Computed values

Calculations on a neutral P vacancy (site 3 of 3) in Ga7P3Sb4 [Cm] (42-atom cell, from the pure elements) with PBEsol (remark: doubtful) yield a formation energy E_f of 1.80 eV.
With mTASK, we obtain for oxygen at the fluorine position in NaSrGaF6 [#149] (5.56% O doping) a total magnetic moment per cell of 0.998 μB and a largest on-site spin moment of 0.794 μB.
Calculations on a sheet of Ag2TcI6 [#148] (1-layer-thick film) with HSE06 yield a calculated band-gap energy of 0.00 eV.
Calculations on Cr15Sb [Immm] (close pair) with HSE06 yield an electronic density of states near the Fermi level (within about 0.4 eV) of 0.452 states/eV per atom.
With r2SCAN, we obtain for the TiNbV(110) surface [#129] (film 8.9 angstroms in thickness) an E_vac − EF of 4.59 eV.
With r2SCAN+rVV10, we obtain for the SrIn5(10-10) surface [#191] (film 13.4 angstroms in thickness) an electronic density of states near the Fermi level (within about 0.2 eV) of 0.589 states/eV per atom.
Calculations on Zr4InC2S [#187] with HSE06 yield an electronic density of states near the Fermi level (within about 0.2 eV) of 0.180 states/eV per atom.
With HSE06+D3(BJ), we obtain for HfSnS2Te2 [P2/m] (remark: doubtful: it includes the strain energy of another functional's geometry) an enthalpy of formation of -0.77 eV/atom.
Calculations on a neutral Li interstitial in CaSb2O4 [C2/m] (28-atom cell) with HSE06+D3(BJ) yield a calculated largest eigenvalue gap in the neighborhood of the Fermi level of 2.430 eV, a calculated gap between the highest occupied and lowest unoccupied levels of 0.857 eV, a total magnetic moment per cell of 1 μB and a largest on-site spin moment of 0.069 μB.
Calculations on CaMg2CdTe4 [#139] with PBEsol yield a volume of 27.7 Å³/atom.
Calculations on the KRhSe2(10-10) surface [#164] (film 13.2 angstroms in thickness) with PBEsol yield a surface energy σ of 0.53 J/m^2.
With r2SCAN+SOC, we obtain for HfZrMoZn [#216] (remark: doubtful: it includes the strain energy of another functional's geometry) an enthalpy of formation of -0.14 eV/atom.
With HSE06, we obtain for rhodium at the osmium position in Li4OsH6 [#167] (1/4 substitution) (remark: doubtful) a total magnetic moment per cell of 0.250 μB and a largest on-site spin moment of 0.091 μB.
With PBEsol, we obtain for the (110) surface of FeZn2 [I4/mmm] (5.5 Å film) an electronic density of states near the Fermi level (within about 0.2 eV) of 0.726 states/eV per atom and a largest on-site spin moment of 2.376 μB.
With r2SCAN, we obtain for the Ag5Sn(100) surface [#65] (film 4.2 angstroms in thickness) an average nearest-neighbor distance of 2.843 angstrom, an extent of the slab's atomic coordinates along the surface normal of 2.622 angstrom and a shortest interatomic distance d_min of 2.799 angstrom.
Calculations on ScHfN [#156] with optB88-vdW (remark: doubtful: it includes the strain energy of another functional's geometry) yield an enthalpy of formation of -1.40 eV/atom.
Calculations on a neutral Li vacancy in LiLa2MoO6 [P21/c] (40-atom cell) with r2SCAN yield a total magnetic moment per cell of 3 μB and a largest on-site spin moment of 0.522 μB.
With HSE06, we obtain for a (110) film of Sc4PdIn3 (thickness ≈ 9 Å, indices referred to the ordered cell, Al substituted for the outermost In) an electronic density of states near the Fermi level (within about 0.2 eV) of 0.477 states/eV per atom.
With PBEsol, we obtain for a neutral silver vacancy in Ag2CuTiS4 [#121] (supercell size: 40 atoms, reference: pure elements) a formation energy E_f of 1.13 eV.
With r2SCAN, we obtain for Se substituting for Sb (next to 1 Al and 3 In) in InAl5P4Sb2 [P3m1] (1 in 6) a unit-cell parameter a of 4.029 angstrom, a cell parameter along the c axis of 20.20 angstrom, an avg. dopant–NN distance (4 neighbors) of 2.636 angstrom and an atomic volume change ΔΩ/Ω0 of -1.460 %.
With PET-OMat-S (machine-learned potential), we obtain for neutral nickel on the palladium site (next to 3 Ni and 9 Pd) in Pd4Ni [#166] (35-atom supercell, Pd-rich conditions) a formation energy E_f of 0.05 eV.
With r2SCAN, we obtain for a neutral N vacancy (site 3 of 4) in Zr7TaC4N4 [Pm] (32-atom cell, from the pure elements) a formation energy E_f of 2.57 eV.
Calculations on tungsten at the silver position in wurtz-stannite Ag2CdGeS4 (1/8 substitution) with r2SCAN yield a substitutional energy of 3.00 eV.
With LDA, we obtain for lead at the germanium position in SnCoGe [#216] (1/8 substitution) an electronic density of states near the Fermi level (within about 0.4 eV) of 0.611 states/eV per atom.